First-principles data

We ran PBEsol on the intermetallic Fe$_4$CoPdNi$_2$ (100) surface in I4mm, no. 107 (3.6 Å thin film) and found that its work function φ is 4.7 eV.
When neutral C at an interstitial site in yttrium oxide (Y$_3$O) in P6$_3$22, no. 182 (Y-rich limit, 24-atom supercell) is calculated with PBEsol, the defect formation energy is -0.6 eV.
We ran MACE-MPA-0+D3(BJ) (machine-learned potential) on barium tantalum oxide (BaTa$_2$O$_6$) in P-31m, no. 162 and found that its stiffness matrix element C44 is 34.48 GPa, its Poisson's ratio ν$_H$ in the Hill approximation is 0.306, its polycrystalline P-wave velocity is 4.561 km/s, its polycrystalline shear wave velocity is 2.410 km/s and its Debye temperature derived from elastic moduli is 320.1 K.
We ran rev-vdW-DF2 on a neutral vacant Cs site in cesium lutetium bismuth sulfide (Cs$_2$Lu$_2$Bi$_2$S) in I4/mmm, no. 139 (35 atoms/cell) and found that its density of electronic states g(E) within roughly 0.4 eV on either side of the Fermi level is 0.318 states/eV per atom.
When a neutral La vacancy (site 4 of 5) in La12Y3In in P4/mmm (32-atom cell, from the pure elements) is calculated with mBEEF (remark: doubtful: it includes the strain energy of another functional's geometry), the defect formation energy is 1.8 eV.
When a neutral vacant Ni site in intermetallic UNi$_4$Zn in F-43m, no. 216 (24 atoms per supercell, pure elements as reference) is calculated with optB86b-vdW (remark: doubtful: it includes the strain energy of another functional's geometry), the defect formation energy is 1.6 eV.
When cinnabar-type HgSe is calculated with r2SCAN+D3(BJ), the length of lattice vector a is 4.320 Å and the unit-cell parameter c is 9.822 Å.
When La4BiAsPTe in P2/m is calculated with r2SCAN, the calculated band gap is 0.0 eV.
We ran MACE-MPA-0 (machine-learned potential) on Bi replacing Si (6-fold site) in ytterbium copper silicide (Yb$_3$Cu$_4$Si$_4$) in C2/m, no. 12 (1 of 12 replaced) and found that its substitution energy is 0.1 eV.
We ran optB86b-vdW on SrZn2Al6 in P4/mmm (remark: doubtful) and found that its density of electronic states g(E) within roughly 0.4 eV on either side of the Fermi level is 0.414 states/eV per atom.
When Cs$_4$H$_3$Br in Pmmm, no. 47 is calculated with HSEsol (remark: doubtful), the conduction-band effective mass is 0.61 mₑ.
When a neutral vacant Sr site (site 1 of 4) in intermetallic Sr$_6$IrRh in Amm2, no. 38 (24 atoms per supercell, pure elements as reference) is calculated with PBEsol, the defect formation energy is 1.9 eV.
We ran PBEsol on a (100)-oriented film of strontium indium nitride (SrInN) (ca. 10 Å thick, in the ordered crystal's own setting) and found that its length of lattice vector a is 3.844 Å, its b lattice parameter is 8.228 Å, its average nearest-neighbor distance ⟨d$_{NN}$⟩ is 2.200 Å and its vertical height h between the lowest and highest atoms is 7.921 Å.
When Al replacing Fe in iron fluoride (FeF$_2$) in Pa-3, no. 205 (1 of 16 replaced) is calculated with r2SCAN+rVV10, the substitution energy is -6.2 eV.
We ran r2SCAN on Te substituting for I in SrCaNI in P63mc (1 in 8) (remark: doubtful: the moment doesn't fit the electron count, so bands are partly filled on this k-mesh) and found that its total magnetic moment per cell is 0.776 μB and its largest on-site spin moment is 0.290 μB.
We ran DD-RSH-CAM on Bi replacing S (next to 1 S) in barium palladium sulfide (BaPd$_2$S$_4$) in P2$_1$/m, no. 11 (1 of 16 replaced) (remark: doubtful: the run may have ended in a false, metastable or unconverged electronic or spin state) and found that its calculated widest band gap in the vicinity of the Fermi level is 0.482 eV, its calculated E$_{LUMO}$ − E$_{HOMO}$ is 0.000 eV and its largest on-site spin moment is 0.294 μB.